r2SCAN meta-GGA run on amorphous InGaZnO4 of low density (5.24 g/cm³), O atom (of a hydroxyl; neighbours Zn at 2.01 Å (which has 4 O), Zn at 2.10 Å (4 O), Zn at 2.19 Å (4 O); H at 0.988 Å; 0.99 Å from the defect) at interstitial H (charge -1; as a hydroxyl; nearest metals Zn at 2.4 Å, Zn at 2.5 Å, Zn at 2.6 Å, In at 3.1 Å and Ga at 3.3 Å) (remark: not checked against measurements; a learned potential made the glass; metals trap two of the electrons, and in HSE06 such forms are almost never as stable as charge +1; includes a lasting rearrangement of the glass; without the cell's charged background, about 0.2 eV higher per unit of positive charge; with the core hole its sign may differ) finished: initial-state O 1s binding-energy shift (relative to its element's mean in the defect-free film) = 0.42 eV, initial-state O 1s binding-energy shift (relative to the same atom without the defect) = 0.40 eV
optB88-vdW//rev-vdW-DF2 run on dissociation of adsorbed SiHBr into adsorbed SiBr and H on Si/Ti-terminated C54 TiSi2(131) (a < b < c setting) (remark: the same calculation in rev-vdW-DF2 missed its lab check; further bonds break past the saddle; the top lies below the separated reactants or products) finished: activation barrier from the adsorbed reactant = 0.33 eV
r2SCAN+rVV10 run on AlMe2Cl adsorbed on Si(111), with one OH on each top Si atom, 0.87 intact molecules per nm² (remark: an idealized termination) finished: deformation energy of the surface = 0.57 eV, deformation energy of the adsorbate = 0.50 eV, interaction energy of the deformed adsorbate and surface = -2.64 eV, nonlocal dispersion term of the adsorption energy = -0.33 eV
transition-state theory on optB88-vdW//r2SCAN+rVV10 run on NH2/NH3-terminated AlN(0001), with NH2 on 3/4 and NH3 on 1/4 of the topmost Al atoms, reaction NH2* + BuSH → SBu* + NH3 (BuSH = butanethiol), 1.00 nm² supercell, gas pressure 10 Pa (remark: not checked against measurements; the polar slab has an unscreened field) finished: Arrhenius activation energy of desorption of the gaseous product (250 °C) = 0.21 eV, log10 of the rate constant of desorption of the gaseous product in s⁻¹ (250 °C) = 11.7
r2SCAN meta-GGA run on Ru (space group P63/mmc), C trapped at a vacancy (remark: not checked against measurements) finished: log10 of the vacancies per host atom needed to trap half of the C (100 °C) = -13.9, log10 of the vacancies per host atom needed to trap half of the C (400 °C) = -8.2, log10 of the vacancies per host atom needed to trap half of the C (800 °C) = -5.5
r2SCAN + Landauer transport run on [1-10]-tilt symmetric (334) grain boundary in WSi2 (C11b structure) (remark: this method missed its lab check on pure metals' clean boundaries; sensitive to the cell, as the crystal has few channels; may not be converged) finished: specific resistance = 15.7 fΩ m², mean electron reflection probability = 69.1 %, Landauer conductance per area = 0.04402 ×10¹⁵ S/m²
rev-vdW-DF2 run on coherent epitaxial Ti film on Ru(0001) (remark: the same calculation in r2SCAN+rVV10 missed its lab check on wetting) finished: energy per atom to add monolayer 1 from the unstrained bulk metal (negative if it wets) = -0.33 eV, energy per atom to add monolayer 2 from the unstrained bulk metal = 0.07 eV, energy per atom to add monolayer 3 from the unstrained bulk metal = 0.16 eV, change in surface energy from the first monolayer, against the bulk metal = -0.84 J/m², binding energy per atom of the first monolayer against free atoms (positive if bound) = 5.72 eV, energy per atom to bury the first monolayer under the substrate's top layer = -0.37 eV
DD-r2SCAN run on m-HfO2, silver atom occupying a hafnium lattice site (Ag_{Hf}), N↑ − N↓ equivalent to 1 μB at q = 0 and 0 μB at q = -1 (remark: one charge is never the lowest (negative U); such values missed their lab check) finished: vertical emission energy if radiative (electron capture at charge 0) = 3.49 eV, vertical photoionization energy (electron release from charge -1) = 6.30 eV
ωB97M-V//PBE0-D3(BJ) run on gas-phase reaction ZrCp2Cl2 + H2O → ZrCpCl2(OH) + CpH (remark: not checked against measurements) finished: reaction enthalpy at 298 K = 28.4 kJ/mol, Gibbs energy of reaction at 298 K and 1 bar = 13 kJ/mol, Gibbs energy of reaction at 500 K and 1 bar = 2 kJ/mol, Gibbs energy of reaction at 700 K and 1 bar = -9 kJ/mol
r2SCAN meta-GGA run on GaSb, tin atom occupying a gallium lattice site (Sn_{Ga}), defect charge of +1 finished: displacement of Sn from the lattice site = 0.00 Å
r2SCAN-D4//ωB97X-D3(BJ) run on ionizing collision of an electron with a free RuOCl2 molecule producing RuCl2 + O⁺ + 2e (remark: not checked against measurements; a ground state's spin is unsure) finished: thermochemical threshold energy at 0 K = 18.29 eV
optB88-vdW//rev-vdW-DF2 run on BI3 adsorbed on Mo(110) (remark: the same calculation in rev-vdW-DF2 missed its lab check; some starts fell apart, so it may be short-lived) finished: adsorption energy (negative if bound) = -1.49 eV, formation energy (against HI(g), BH3(g) and H2(g)) = -3.18 eV
LC-ωPBE-D3(BJ)/SMD//B3LYP-D4 run on splitting of the Si–O linkage of Si(NH2)2(OH)-OSiH3 (a molecular model of silicon oxynitride) by a molecule of HF in aqueous media, 3 extra explicit H2O, [etchant] = 1 M, associative pathway (remark: this method missed its lab check; the change with temperature is unreliable; probably overstates the barrier, as another protonated group would leave first) finished: log10 of the Eyring rate per bond in s⁻¹ (80 °C, 1 mol/L of etchant) = 1.7
B3LYP-D4/C-PCM run on first intermediate in the aqueous cleavage of the Zr-N bond of Zr(OH)3-NHZr(OH)3 (a cluster model of the oxidised surface of a nitride of Zr) by HF2⁻, 3 further explicit waters, etchant at 1 mol/L, a path on which the metal first binds the new group; at this point: with the bond whole and a new group other than water on the metal finished: Zr-N distance (bond to the leaving group) = 2.309 Å, Zr-F distance (new bond) = 2.012 Å, angle between the new bond and the bond to the leaving group = 162 degrees
RPBE on rescaled PBEsol geometries run on MoSi2, surface step with line direction [1-10] on the (110) plane, C11b structure, unreconstructed, one layer high, from the vicinal (1 1 -1) surface with terraces 7.8 Å wide, second lowest-energy edge termination in PBEsol at midway chemical potentials, whose least coordinated atom is Si with 5 neighbours, stoichiometric (remark: such dipoles came out smaller than the few measured ones) finished: step dipole moment per period (positive if it lowers the work function) = -0.294 D
ωB97M-V//ωB97X-D3(BJ) run on gaseous Si(O)H(OH), name: hydrido(hydroxo)oxosilicon finished: Si 3p share of the extra electron's orbital in the relaxed anion = 38 %, O 2p share of the extra electron's orbital in the relaxed anion = 24 %, Si 3s share of the extra electron's orbital in the relaxed anion = 18 %, H 1s share of the extra electron's orbital in the relaxed anion = 10 %, share of the extra electron's orbital in the relaxed anion that lies outside the free atoms' occupied shells = 10 %, root-mean-square radius of the extra electron's orbital in the relaxed anion = 1.9 Å